Hf₀.₅Zr₀.₅O₂ with the monoclinic P21/c structure, Ho acceptors on 12.5% of the cation sublattice, O-site vacancies (3.12%) providing charge compensation, zero stress, one Hf₁₄Zr₁₄Ho₄O₆₂ special quasirandom structure (SQS) / r²SCAN+rVV10 (remark: not checked against measurements) / ΔE vs. Pca2_1 -14.1 meV per formula unit
HfO₂ in the antipolar Pbca structure, dual-substituted on the cation sublattice with 6.25% Sr and 12.5% Nb, zero stress, one Hf₂₆Nb₄Sr₂O₆₄ special quasirandom structure (SQS) / r²SCAN+rVV10 (remark: not checked against measurements) / ΔE vs. Pca2_1 -17.6 meV per formula unit
HfO₂ in the tetragonal P42/nmc phase with 6.25% yttrium and 6.25% vanadium substitution on the cation sublattice, zero stress, one Hf₂₈Y₂V₂O₆₄ special quasirandom structure (SQS) / HSE06 on r²SCAN+rVV10 geometries (remark: the same calculation in r2SCAN+rVV10 missed its lab check; the tetragonal cell is distorted, and is tetragonal only on average) / ΔE vs. Pca2_1 -19.2 meV per formula unit
tetragonal (P42/nmc) HfO₂ co-doped with Al on 3.12% and Y on 3.12% of the cation sites, with compensating vacancies on 1.56% of the O sites, zero stress, one Hf₃₀AlYO₆₃ special quasirandom structure (SQS) / DFT (r2SCAN) (remark: the same calculation in r2SCAN+rVV10 missed its lab check; the tetragonal cell is distorted, and is tetragonal only on average) / ΔE vs. Pca2_1 26.4 meV per formula unit
antipolar orthorhombic (Pbca) Hf₀.₇₅Zr₀.₂₅O₂ doped with 3.12 cat.% Ge, zero stress, one Hf₂₃Zr₈GeO₆₄ special quasirandom structure (SQS) / HSE06 on r²SCAN+rVV10 geometries (remark: not checked against measurements) / ΔE vs. Pca2_1 3.6 meV per formula unit
monoclinic (P21/c) ZrO2 with Mg on 6.25% of the cation sites and Ta on 12.5% of the cation sites, stress-free, one quasi-random Zr26Ta4Mg2O64 cell / r²SCAN+rVV10 (remark: not checked against measurements) / ΔE vs. Pca2_1 -45.4 meV per formula unit
non-polar Pbcn phase of Hf₀.₅Zr₀.₅O₂ with 12.5% of the cations replaced by Al and 6.25% by Mo, zero stress, one Hf₁₃Zr₁₃Al₄Mo₂O₆₄ special quasirandom structure (SQS) / HSE06 on r²SCAN+rVV10 geometries (remark: not checked against measurements) / ΔE vs. Pca2_1 -39.8 meV per formula unit
co-substituted orthorhombic Hf₀.₅Zr₀.₅O₂ (space group Pbcn, No. 60) with 3.12% Sc occupancy of the cation sites and 1.56% H occupancy of the anion sites, zero stress, one Zr₁₆Hf₁₅ScO₆₃H special quasirandom structure (SQS) / DFT (r2SCAN) (remark: not checked against measurements) / ΔE vs. Pca2_1 54.5 meV per formula unit
Hf₀.₅Zr₀.₅O₂:Si,Ce (6.25 and 6.25 cat%, respectively) in the monoclinic P21/c phase, zero stress, one Hf₁₄Zr₁₄Si₂Ce₂O₆₄ special quasirandom structure (SQS) / HSE06 on r²SCAN+rVV10 geometries (remark: not checked against measurements; the monoclinic phase is strongly distorted) / ΔE vs. Pca2_1 -57.8 meV per formula unit
t-phase Hf₀.₅Zr₀.₅O₂ (P42/nmc) with 18.8% Tb (cation-site basis) and 4.69% compensating O vacancies (O-site basis), zero stress, one Hf₁₃Zr₁₃Tb₆O₆₁ special quasirandom structure (SQS) / DFT-PBEsol (remark: the same calculation in r2SCAN+rVV10 missed its lab check; the polar phase is strongly distorted; a more distorted form of the stress-free polar phase is lower; the tetragonal cell is distorted, and is tetragonal only on average; nearer to cubic than to tetragonal) / ΔE vs. Pca2_1 -72.7 meV per formula unit
tetragonal (P42/nmc) ZrO2 with N on 1.56% of the anion sites and Cl on 1.56% of the anion sites, stress-free, Zr32O62NCl cell / HSE06 on r²SCAN+rVV10 geometries (remark: the same calculation in r2SCAN+rVV10 missed its lab check) / ΔE vs. Pca2_1 38.6 meV per formula unit
monoclinic (P21/c) Hf₀.₅Zr₀.₅O₂ with Se on 3.12% of the anion sites, zero stress, one Hf₁₆Zr₁₆O₆₂Se₂ special quasirandom structure (SQS) / DFT (LDA) (remark: not checked against measurements) / ΔE vs. Pca2_1 -58.3 meV per formula unit
Hf₀.₅Zr₀.₅O₂ in the tetragonal P42/nmc phase with 12.5% scandium and 6.25% tungsten substitution on the cation sublattice, zero stress, one Hf₁₃Zr₁₃Sc₄W₂O₆₄ special quasirandom structure (SQS) / DFT (LDA) (remark: the same calculation in r2SCAN+rVV10 missed its lab check; the tetragonal cell is distorted, and is tetragonal only on average) / ΔE vs. Pca2_1 10.8 meV per formula unit
HfO₂ with the monoclinic P21/c structure, Ag acceptors on 6.25% of the cation sublattice, O-site vacancies (4.69%) providing charge compensation, zero stress, one Hf₃₀Ag₂O₆₁ special quasirandom structure (SQS) / r²SCAN+rVV10 (remark: not checked against measurements) / ΔE vs. Pca2_1 -37.4 meV per formula unit
tetragonal HfO₂ in P42/nmc with Sr at 3.12% of the cation sites, compensating O vacancies at 1.56% and non-compensating O vacancies at 1.56% of the O sites, zero stress, one Hf₃₁SrO₆₂ special quasirandom structure (SQS) / DFT-PBEsol (remark: the same calculation in r2SCAN+rVV10 missed its lab check; the tetragonal cell is distorted, and is tetragonal only on average) / ΔE vs. Pca2_1 41.0 meV per formula unit
non-polar orthorhombic (Pbcn) ZrO2 with S on 3.12% of the anion sites, supercell of Zr₃₂O₆₂S₂, σij = 0 for all components / HSE06 on r²SCAN+rVV10 geometries (remark: not checked against measurements) / ΔE vs. Pca2_1 20.3 meV per formula unit